ordered Na0.25Li0.75H in Pm-3m
functional: DFT (PBEsol)
bulk modulus: 34 GPa

BiSb3Se3Te3 in Cm
functional: PET-OMat-S (machine-learned potential)
bulk modulus: 17 GPa

SnPb3Se2S2 in Pmm2
functional: SevenNet-0 (machine-learned potential)
bulk modulus: 34 GPa

Mg2AgAu in Fm-3m
functional: PET-MAD-S 1.6 (machine-learned potential)
bulk modulus: 78 GPa

MgSb2O6 (magnesium antimonate) in P42/mnm
functional: SevenNet-l3i5 (machine-learned potential)
bulk modulus: 161 GPa

ordered CaTe0.5Se0.5 in P4/mmm
functional: DFT (PBEsol)
bulk modulus: 45 GPa

AgCuSn in I4/mmm
functional: PET-OMat-S (machine-learned potential)
bulk modulus: 76 GPa

SnGeSi6O16 in C2/m
functional: SevenNet-0 (machine-learned potential)
bulk modulus: 270 GPa